Computed values

With LAK with a full core hole on r2SCAN geometries, we obtain for an O atom (neighbours Ga at 1.81 Å (which has 4 O), Ga at 1.94 Å (6 O), Ga at 1.98 Å (5 O)) in amorphous In-Ga-Zn oxide (In:Ga:Zn = 1:4:1) (defect-free, quenched sample 1, 1 eV broadening, energy scale calibrated to ZnO's measured peak) (remark: not checked against measurements; a learned potential made the glass) a cross section at the 1st of 3 maxima in the O K-edge NEXAFS spectrum of 1.05 Mb, an O K-edge XANES peak height (absolute cross section, 2nd of 3 peaks) of 0.85 Mb and an absolute height of the 3rd of 3 oxygen K-edge absorption peaks of 0.70 Mb.
With harmonic transition-state theory on RPBE//rev-vdW-DF2, we obtain for AlI3(ads) → AlI2(ads) + I(ads) on Al-terminated Al3Ta(110), CH3O-precovered at 8.6 nm⁻² (in-plane cell area 1.4 nm²) (remark: an adsorbed state may be short-lived; the layer has a lower arrangement that the search missed; the surface itself rearranges; only an estimate, as no saddle converged; may be too fast, as any rise to the separated fragments isn't counted; the reactant is unbound in this method, so this means little) a log₁₀ of the forward rate constant kf (s⁻¹) at 200 °C of -4.7, a log₁₀ of the forward rate constant kf (s⁻¹) at 300 °C of -1.6 and a log₁₀ of the forward rate constant kf (s⁻¹) at 400 °C of 0.5.
Calculations on In on the Hf site neighboring Al on the Hf site (In_Hf–Al_Hf) in monoclinic hafnium oxide in P2_1/c, monoclinic (charge -1, spin 1/2, about C1 symmetry, nucleus: O with 3 Hf at 2.10 to 2.14 Å and 1 O at 2.15 Å, 2.15 Å from the atom with the most spin) with DD-PBE0 on HSE06 geometries (remark: this charge is never the stable one) yield an isotropic hyperfine parameter a for ¹⁷O of -68.3 MHz, a uniaxial hyperfine constant b of the oxygen-17 nucleus (A∥ = a + 2b) of -61.8 MHz, a ¹⁷O quadrupole coupling constant of -4.89 MHz and a spin density integrated over the atom's Voronoi cell of 0.371 electrons.
Calculations on the etch step *OH + *OH → *O + H2O(g) (H2O forming from OH and a neighbouring OH; once the site has reacted with 2 HF) on bare hexagonal La2O3(0001) (1.20 nm² cell) with rev-vdW-DF2//r2SCAN+rVV10 (remark: not checked against measurements; other bonds change too; the initial surface may have a lower form) yield an energy of reaction to form the isolated products of 1.15 eV and an energy change to the adsorbed products prior to desorption of 0.43 eV.
Calculations on Pt on the Si site (Pt_Si) in zincblende GeSi in F-43m, cubic (an ordered alloy, charge +1, spin 1/2, about C3v symmetry, nucleus: Si with 4 Ge at 2.40 Å, 7.8 Å from the atom with the most spin, mean of 3 alike) with hybrid DFT (HSE06) (remark: sensitive to the k-mesh; the isotropic part lacks core polarization) yield a ²⁹Si HFC Axx (principal value of smallest magnitude) of -3.88 MHz, a ²⁹Si hyperfine parameter A2 (principal values ordered by magnitude) of -4.06 MHz and a largest-magnitude principal value of the ²⁹Si hyperfine tensor of -8.79 MHz.
With RPBE//rev-vdW-DF2, we obtain for Mo(acac)3 adsorbed on B-precovered Mo(110) (24.0 B/nm²) (1.75 nm² cell, acac: acetylacetonate) (remark: the same calculation in rev-vdW-DF2 missed its lab check on clean surfaces; the search may have missed a lower arrangement of the layer) an Ead (negative = bound) of 0.49 eV.
Calculations on the gas-phase dissociative ionization e⁻ + TeMePh → TePh⁺ + CH3 + 2 e⁻ with PBE0-D3(BJ)//ωB97X-D3(BJ) (remark: not checked against measurements) yield a 0 K thermochemical limit for the reaction of 9.99 eV.
Calculations on the reaction B(C2H5)3(g) + H* → B(C2H5)2* + C2H6(g) (exchange with a surface group; the molecule's C atom bonds to the surface group's H atom, and the rest of the molecule stays on the surface) at a surface N adatom on H-covered AlN(0001)-2×2 with N adatoms (in-plane supercell area of 1.00 nm²) with HSE06-D3(BJ)//r2SCAN+rVV10 (remark: not checked against measurements) yield a reaction energy after byproduct desorption, relative to the separated reactants of -1.43 eV, an energy of the adsorbed products relative to the separated reactants, prior to desorption of -1.84 eV and an energy cost of releasing the product molecule from the surface into the gas phase of 0.40 eV.
Calculations on a Ga atom (bonded to 4 O; 3.04 Å from the defect) at an O vacancy (charge 0; the missing O was bonded to 2 In and 2 Zn; nearest metals In at 1.5 Å, Zn at 1.8 Å, Zn at 2.2 Å, Ga at 3.0 Å and In at 3.1 Å) in amorphous mixed oxide of indium, gallium and zinc in the atomic proportions 1:1:4 with LAK on r2SCAN geometries (remark: such values missed their lab check; a learned potential made the glass) yield a quadrupole interaction constant C_Q of the ⁷¹Ga nucleus of 15.5 MHz.
Calculations on the Ga vacancy neighboring B on the Ga site (V_Ga–B_Ga) in zincblende gallium arsenide in F-43m, cubic (net charge -1, S = 1 spin state, roughly Cs-symmetric) with r2SCAN on HSE06 geometries yield a total spin population on the As atoms of 1.73 electrons, a total spin population on the B atoms of 0.01 electrons and a total spin population on the Ga atoms of 0.27 electrons.
With r2SCAN+rVV10, we obtain for the reaction Si-Si + HCl → Si-Cl + H-Si of one molecule with one Si-Si bond in amorphous H12Si108 (a-Si:H, 10 at.% H) (one bond picked for low ETS, r = 2.33 Å, attacked Si coordination: 4 Si, leaving Si coordination: 4 Si at 89°/111°/134° to the bond) (remark: this method missed its lab check on reaction energies; a learned potential made the glass; some cells of the glass have a lower form) a free energy change of the reaction at 25 °C with every gaseous species at 1 bar of 0.24 eV, a free energy change of the reaction at 400 °C with every gaseous species at 1 bar of 0.79 eV and a free energy change of the reaction at 900 °C with every gaseous species at 1 bar of 1.49 eV.
Calculations on an O atom (bonded to 2 Ga and 2 Zn; to 2 Ga and 1 Zn without the defect; 3.19 Å from the defect) at interstitial H (charge +1; as a hydroxyl; nearest metals Ga at 2.4 Å, Ga at 2.5 Å, Zn at 2.6 Å, Zn at 2.7 Å and Ga at 2.9 Å) in amorphous In-Ga-Zn oxide (In:Ga:Zn = 1:3:6) with DFT (r2SCAN) (remark: not checked against measurements; a learned potential made the glass; without the cell's charged background, about 0.2 eV higher per unit of positive charge; with the core hole its sign may differ) yield an initial-state O 1s core-level binding energy shift relative to the O average in the defect-free film of 0.14 eV and an initial-state O 1s core-level shift (CLS) from the same atom's binding energy in the pristine structure of 0.02 eV.
Calculations on Ir thermal ALD process Ir(CH2CHCH2)3/O3/H2 on Ir(100) (doses: 10 Pa for 2 s then 100 Pa for 10 s then 100 Pa for 10 s, with 5 s purges) with a mean-field microkinetic model on optB88-vdW//rev-vdW-DF2 (worse than guessing on published processes) (remark: this model missed its lab check; the model has no sink for the precursor's carbon, so any that stays limits growth; no sign that the precursor is stable; near this end, the outcome rests on a by-product's vapour pressure, which is very unsure; near this end, etching may be this functional's error) yield an upper edge of the ALD window within the scanned range of 50 to 400 °C of 375 °C.
Calculations on a shorted capacitor of polar (Pca21) ZrO2 (111) between Ru(0001) electrodes (6 cation planes thick, hcp Ru strained to fit the film, abrupt single-domain model, polarization counted from cubic fluorite, with 1/2 O removed and 1/2 N added for each outermost cation at its top interface, polarized toward the top interface) with HSE06 band edges on the r2SCAN+rVV10 line-up (remark: this method missed its lab check) yield an electron Schottky barrier height with polarization pointing away from the interface of 1.99 eV, an electron barrier Φe at the interface with positive bound polarization charge of 1.85 eV, a Φp (P pointing away from the interface) of 3.52 eV and a p-type Schottky barrier with polarisation pointing towards the interface of 3.67 eV.
Calculations on a Ga atom (bonded to 4 O; to 6 O without the defect; 2.61 Å from the defect) at an O vacancy (charge +2; the missing O was bonded to 3 Ga; nearest metals Ga at 2.2 Å, Ga at 2.5 Å, Ga at 2.6 Å, Ga at 2.8 Å and Ga at 3.1 Å) in a-InGaO (In:Ga = 2:1) with DFT (r2SCAN) (remark: such values missed their lab check; a learned potential made the glass; the structure isn't a minimum in HSE06) yield a quadrupole interaction constant C_Q of the ⁷¹Ga nucleus of 25.8 MHz and an electric-field-gradient (EFG) asymmetry η of 0.19.
With r2SCAN+rVV10, we obtain for the band of the Si-O stretch of OH bonded to Hf and Si (one mode per cell) at the reacting site before the step O-HfBr3* + H → O-HfBr2* + HBr (earlier: HfBr4 binds at O-H and loses Br as HBr) on α-cristobalite SiO2(101) surface with 4.9 single silanol groups per nm² (in-plane cell area of 1.6 nm²) an average interatomic distance in the bonds that stretch of 1.677 angstrom and a Cartesian interatomic force constant along the bond of 18.4 eV/Å².
Calculations on the gas-phase dissociative ionization e⁻ + Mo(C2Me2)(CO)5 → Mo(CO)5 + MeC≡CMe⁺ + 2 e⁻ (C2Me2: 2-butyne) with PBE0-D3(BJ)//ωB97X-D3(BJ) (remark: not checked against measurements) yield a 0 K thermochemical limit for the reaction of 10.21 eV.
Calculations on the exchange reaction Sn(CH3)Cl(g) + Al(CH3)3(g) → Sn(CH3)2(g) + Al(CH3)2Cl(g) with r2SCAN-D4//ωB97X-D3(BJ) (remark: not checked against measurements) yield a 298 K reaction enthalpy of -6.5 kJ mol⁻¹.
Calculations on germanium in place of an hafnium atom in amorphous Hf41Si11N48 (averaged over sites) with PBEsol on r2SCAN geometries (remark: not checked against measurements; a learned potential made the glass; some hops end in hardly any well; sites were chosen for an easy hop of the host's atom) yield a migration energy for exchange with a neighbouring Hf vacancy of 0.62 eV.
With r2SCAN with half a core hole, we obtain for an O atom (neighbours In at 2.13 Å (which has 6 O), In at 2.13 Å (4 O), In at 2.17 Å (5 O), In at 2.39 Å (6 O); 2.36 Å from the defect) at an O vacancy (charge 0; the missing O was bonded to 3 In; nearest metals In at 1.6 Å, In at 2.0 Å, In at 2.1 Å, Zn at 3.6 Å and Zn at 3.6 Å) in a-InZnO (In:Zn = 2:1) (spectral broadening 1 eV, measured ZnO peak used as the energy calibration standard) (remark: such values missed their lab check; a learned potential made the glass) an oxygen K-edge photoabsorption onset (defined by σ reaching 0.25 Mb) of 530.36 eV, a normalized first moment of the O K-edge XAS spectrum over 528–548 eV of 538.06 eV, an O K-edge XAS peak position (1st of 2 peaks) of 534.1 eV and an energy of the 2nd of 2 maxima in the oxygen K-edge X-ray absorption spectrum of 538.7 eV.
With DFT (r2SCAN), we obtain for an As vacancy near the interface of Al2O3 on As-terminated GaAs(001) (9.4 Å into the GaAs from interface 1, the upper As-terminated (001) face of GaAs against Al2O3, at a site bonded to 4 Ga, Fermi level at the VBM of GaAs, against grey As) (remark: one site in one model; not checked against measurements) an E_f (q = +3) of 3.78 eV, an E_f (q = +2) of 3.63 eV, an E_f (q = +1) of 3.18 eV, an E_f (q = 0) of 3.66 eV and an E_f (q = -1) of 4.09 eV.
With ωB97M-V//ωB97X-D3(BJ), we obtain for gaseous InCp2 (name: bis(cyclopentadienyl)indium) (remark: not checked against measurements) an EA_ad of 2.96 eV.
With LC-ωPBE-D3(BJ)/SMD//B3LYP-D4, we obtain for the aqueous oxidation of the Si-H bond of SiH(CH3)2-H (a cluster model of hydrogen-rich SiC or SiCO) by H2O2 (etchant conc. 1 M, single-step oxidation, 3 added explicit H₂O) (remark: this method missed its lab check; the change with temperature is unreliable) a log10 of the Eyring rate constant per bond (s⁻¹) at 80 °C and 1 M etchant of -13.1.
Calculations on HI on Rh(111) in the presence of preadsorbed acac (1.9 ligands/nm²) (1.57 nm² cell, acac: acetylacetonate) with RPBE//rev-vdW-DF2 (remark: the same calculation in rev-vdW-DF2 missed its lab check on clean surfaces) yield an Ead (negative = bound) of 0.15 eV.